Calculations on an isolated sheet of Se2 V1 (space group P-3m1) (3-layer-thick film) with PBE+D3(BJ) (remark: not the ground state) yield an energy of cleavage of 0.61 J/m².
Calculations on an isolated sheet of Ag1 P2 Sb1 Se6 (space group C2) (2-layer-thick film) with PBE+D3(BJ) yield an energy of cleavage of 0.32 J/m².
Calculations on an isolated sheet of α-SnSe (space group Pnma) (4-layer-thick film) with rev-vdW-DF2 (remark: doubtful) yield an energy of cleavage of 0.46 J/m².
With PBE+D3(BJ), we obtain for an isolated sheet of Cl1 N1 Zn2 (space group P3m1) (2-layer-thick film) an energy of cleavage of 0.38 J/m².